Simulation summary

SiSe [Fm-3m, no. 225]
functional: BEEF-vdW
energy relative to the Cmc21 phase: 443.6 meV atom⁻¹